r2SCAN run on Ba₂Zn₂In [C2/m] finished: mean Ba Bader volume = 32.4 Å3, mean Zn Bader volume = 30.2 Å3, mean In Bader volume = 33.6 Å3
r2SCAN run on Ba₃Pd₄Al₄ [Immm] finished: average partial charge on barium by Bader partitioning = 1.15 e, average partial charge on palladium by Bader partitioning = -1.67 e, average partial charge on aluminum by Bader partitioning = 0.80 e
r²SCAN+rVV10 run on C6H20I4N2O2Pb [P21/c] finished: main component Vzz of the EFG tensor at O = -17.1 ×10²¹ V/m², η of the EFG at O = 0.83, O quadrupolar coupling constant CQ (absolute value) = 10.6 MHz, O NQR frequency ν_NQR (highest line) = 2.88 MHz
r2SCAN run on Sr2CaNpN4 [Fmm2] finished: E above hull = 36 meV/atom, energy of cohesion = 4.88 eV per atom, crystal density = 6.44 g/cm^3, ΔEf with SOC = -1.245 eV per atom